[r2SCAN+rVV10] (101̄4) surface of MgCl₂, top Mg atom (originally bonded to 5 Cl), 1.56 nm² cell: q_Bader(Mg) = 1.74 e, d_min(Mg–surface) = 2.39 Å
[r2SCAN+rVV10] MeNH2 adsorbed on Si(111), with one H on each top Si atom, coverage 0.87 per nm², intact: surface preparation energy (distortion to the adsorption geometry) = 0.04 eV, adsorbate contribution to the deformation energy = 0.00 eV, ΔE_int of the deformed adsorbate and slab = -0.26 eV, non-local dispersion part of the adsorption energy = -0.15 eV
[r2SCAN] IGZO (space group P2/m), Ga on the Zn site, Ga and Zn ordered in rows, charge +1, atom: O with 3 Ga at 1.90 to 1.95 Å and 1 Zn at 2.42 Å, 1.9 Å from the defect: net Bader charge on O in the ground state = -1.31 e, defect-induced change in the Bader charge on oxygen = -0.01 e
[PBE0-D3(BJ)//ωB97X-D3(BJ)] gas-phase dissociative ionization e⁻ + Zr(OtBu)2 → Zr(OtBu) + OtBu⁺ (rearranged) + 2 e⁻ (remark: not checked against measurements): thermodynamic energy threshold E_thr at 0 K = 10.93 eV
[B3LYP-D4/C-PCM with no outer waters] [MoF₅(H₂O)]²⁻(aq), octahedral, quartet: shortest Mo–F bond length = 2.039 Å, max. Mo-F bond distance = 2.068 Å, Mo–O_w bond distance = 2.247 Å
[ωB97X-D3(BJ)] gaseous BHI2⁻, doublet, anion of: diiodoborane: B–H interatomic distance = 1.197 Å, B–I interatomic distance (central atom to ligand) = 2.222 Å, ∠H–B–I = 112 degrees, bond angle ∠(I–B–I) = 113 degrees
[r2SCAN+rVV10] slab model of the monoclinic HfO₂ (001) surface (P21/c, free-standing, 6 cation layers), with 1 × (O replaced by NH) on each face per 26 Å² cell (remark: the same calculation in HSE06 missed its lab check; sensitive to the arrangement of H; the k-mesh can miss a band edge): ionisation potential from the bulk valence band maximum averaged over the two faces = 6.76 eV
[DD-r2SCAN] beta-Ga2O3 (space group C2/m), Mn on Ga's site, on the Ga site with 6 O neighbours at a mean 2.00 Å, net spin 3 μB at charge +1 and 4 μB at charge 0 (remark: such values missed their lab check): relaxation energy in charge state +1, from the equilibrium geometry of charge state 0 = 1.29 eV, S (q = +1, from the q = 0 geometry) = 24, effective vibrational energy ħΩ of the charge +1 state along the +1/0 configuration coordinate = 49 meV, relaxation energy in charge state 0, from the equilibrium geometry of charge state +1 = 1.41 eV, S (q = 0, from the q = +1 geometry) = 29, effective vibrational energy ħΩ of the charge 0 state along the +1/0 configuration coordinate = 44 meV
[r2SCAN] amorphous indium gallium zinc oxide with an atomic ratio of In:Ga:Zn = 1:3:6, Zn atom (bonded to 5 O; to 4 O without the defect; 2.60 Å from the defect) at interstitial H (charge -1; as a hydroxyl; nearest metals Zn at 2.4 Å, Zn at 2.4 Å, Zn at 2.6 Å, Ga at 2.7 Å and Ga at 2.8 Å) (remark: not checked against measurements; a learned potential made the glass; metals trap two of the electrons, and in HSE06 such forms are almost never as stable as charge +1; includes a lasting rearrangement of the glass; without the cell's charged background, about 0.2 eV higher per unit of positive charge; with the core hole its sign may differ): initial-state chemical shift of the Zn 1s binding energy from its mean in the defect-free film = -0.13 eV, initial-state Zn 1s core-level binding energy shift relative to the same atom in the defect-free structure = -0.74 eV
[ωB97X-D3(BJ)] gaseous MoO2Cl2⁻, doublet, anion of: dichlorodioxomolybdenum: Mo–O interatomic distance (central atom to ligand) = 1.700 Å, Mo–Cl interatomic distance (central atom to ligand) = 2.354 Å, bond angle ∠(Cl–Mo–Cl) = 95 degrees, ∠Cl–Mo–O = 111 degrees, bond angle ∠(O–Mo–O) = 117 degrees
[transition-state theory on optB88-vdW//r2SCAN+rVV10] H-covered Ru(0001) (1 ML, fcc sites), reaction SiMe3(NMe2) → SiMe3* + NMe2* (SiMe3(NMe2) = (dimethylamino)trimethylsilane), 1.01 nm² cell, gas at 10 Pa (remark: r2SCAN+rVV10 missed its lab check on sticking probabilities; another reaction may be faster; with estimated vibrations): log10 of the forward rate constant from the adsorbed state (s⁻¹) at 250 °C = -9.9
[r2SCAN+rVV10] rutile-type TiO₂ with 1 Al and 1 Ta substituted on the Ti sublattice per 8-formula-unit cell, lowest arrangement found, (001) film at +2% biaxial strain, space group Cm, the ideal rutile cell's axes a ≤ b (remark: not checked against measurements): a-axis length = 4.672 Å, lattice parameter b = 4.672 Å, lattice parameter c = 2.925 Å, formula-unit volume = 31.92 Å^3, maximum angular distortion of the unit cell from 90° = 0.3 degrees
[RPBE//rev-vdW-DF2] cyclo[CH₂CH₂CH₂CH₂CH]* → cyclo[CH₂CH₂CH₂CHCH]* + H* on Al-terminated θ-CuAl₂(001): activation energy from the adsorbed reactant = 1.10 eV
[r2SCAN+rVV10] SF₆ on the (101) surface of α-cristobalite SiO₂ carrying 4.9 Si–CH₃ groups per nm², coverage 0.61 per nm², intact: shortest adsorbate-surface F(ads)···O(surf) contact (non-bonded) = 2.90 Å, maximum change in S–F bond length upon adsorption = -0.003 Å
[LAK on r2SCAN geometries] amorphous indium gallium zinc oxide with an atomic ratio of In:Ga:Zn = 1:2:1, hydroxyl's H at interstitial H (charge -1; with two electrons trapped on metals) (remark: such values missed their lab check, which had only other elements; a learned potential made the glass; some sites may ionize in a larger cell; most sites include a lasting rearrangement of the glass; most sites are probably less stable than at charge +1): magnitude of the ²H NQCC C_Q, 16-site average = 0.240 MHz, smallest ²H NMR quadrupolar coupling magnitude C_Q in a set of 16 sites = 0.168 MHz, ²H quadrupole coupling e²qQ/h (C_Q), largest magnitude among 16 sites = 0.303 MHz, 1σ spread in the magnitude of C_Q(²H) across 16 sites = 0.053 MHz, site-averaged ²H NMR quadrupolar coupling magnitude C_Q (3 sites whose oxygen is bonded to 1 gallium and 1 zinc neighbours) = 0.248 MHz, site-averaged ²H NMR quadrupolar coupling magnitude C_Q (5 sites whose oxygen is bonded to 1 indium and 1 gallium neighbours) = 0.217 MHz
[r2SCAN] amorphous indium gallium zinc oxide with an atomic ratio of In:Ga:Zn = 2:2:1, O atom (bonded to 1 In, 1 Ga and 1 Zn; 3.18 Å from the defect) at interstitial H (charge +1; as a hydroxyl; nearest metals Ga at 2.5 Å, Zn at 2.6 Å, In at 2.8 Å, In at 2.8 Å and In at 3.0 Å) (remark: not checked against measurements; a learned potential made the glass; without the cell's charged background, about 0.2 eV higher per unit of positive charge; with the core hole its sign may differ): initial-state chemical shift of the O 1s binding energy from its mean in the defect-free film = -0.20 eV, initial-state O 1s core-level binding energy shift relative to the same atom in the defect-free structure = 0.01 eV
[r2SCAN] non-crystalline In-Zn oxide of metal composition In:Zn = 5:1, Zn atom (bonded to 4 O; 3.86 Å from the defect) at an O vacancy holding one H (charge +1; as H on metal; the missing O was bonded to 4 In; nearest metals In at 2.0 Å, In at 2.2 Å, In at 2.8 Å, In at 3.0 Å and In at 3.6 Å) (remark: such values missed their lab check; a learned potential made the glass): nuclear quadrupole coupling constant C_Q of ⁶⁷Zn = -17.6 MHz, asymmetry parameter η of the electric field gradient tensor = 0.14
[HSE06 ΔSCF] HfO2/SiO2 on Si(001), Si atom (bonded to 1 F at 1.60 Å, 1 O at 1.65 Å and 2 Si at 2.30 to 2.32 Å; bonded to the added F; 0.7 Å into the Si from the Si/SiO2 interface at the channel's upper face) at a Si dangling bond (backed by two Si and one O) with added F (charge 0; 0.2 Å into the Si from the Si/SiO2 interface at the channel's upper face) in a stack (remark: atoms' shifts narrowly missed their lab check; one small model of the interface; the frozen core made Si's shifts 12% too large in test molecules): Si 2p BE shift vs. the same atom without the defect = 0.94 eV
[rev-vdW-DF2] SiO adsorbed on Si-terminated NiSi2(111) (remark: this method missed its lab check): binding energy to the surface (negative if bound) = -2.57 eV, energy of formation from H₂O(g), SiH₄(g) and H₂(g) = -1.26 eV
[ωB97M-V/C-PCM//B3LYP-D4] breaking of the Hf–O bond in the HfO₂ model compound Hf(OH)₃-OHf(OH)₃ by ethanoic acid under aqueous conditions, 3 further explicit waters, etchant at 1 mol/L, a path on which the metal first binds the new group (remark: this method missed its lab check; the metal has fewer neighbors than in many solids, so may react far more easily than its film; the metal may hold too few waters; ωB97M-V's barriers on metals are below measured ones; forms with a further bridge, which can be much lower, were left out): Gibbs free energy barrier at 25 °C (largest rise from the reactants or any preceding minimum) = 68.3 kJ/mol, log10 of the per-bond transition state theory rate in s⁻¹ at 25 °C in 1 M etchant = 0.8
[r2SCAN+rVV10//rev-vdW-DF2] reaction RhCl(CO)2(g) + 4/3 Al(CH3)3(g) → RhAl(s) + 1/3 AlCl3(g) + 2 CO(g) + 4 CH3(g) (remark: this method missed its lab check, putting depositions too far uphill): ΔE_elec of reaction = 3.62 eV, reaction free energy at 200 °C with each gas at 1 bar = 0.82 eV, reaction free energy at 300 °C with each gas at 1 bar = 0.33 eV, reaction free energy at 400 °C with each gas at 1 bar = -0.16 eV
[r2SCAN on r2SCAN+rVV10 geometries] S_N at the 180° domain wall parallel to (112̄0) in hexagonal wurtzite AlN, the armchair inversion boundary, charge +1, one defect per 107 Å² of wall (remark: not checked against measurements; uncorrected for its images' field, which can attract the wall): defect binding energy at the domain wall, where positive values favour binding = 0.041 eV, absolute difference in defect energy between the two domains = 0.000 eV
[PBE0-D3(BJ)//ωB97X-D3(BJ)] gas-phase ion-pair formation e⁻ + HfI(NMe2) → HfI⁺ + NMe2⁻ + e⁻ (remark: not checked against measurements): thermodynamic energy threshold E_thr at 0 K = 10.46 eV
[CCSD(T)//ωB97X-D3(BJ)] gas-phase ion-pair formation e⁻ + GaEt3 → GaEt2⁺ + C2H5⁻ + e⁻ (remark: not checked against measurements): thermodynamic energy threshold E_thr at 0 K = 9.10 eV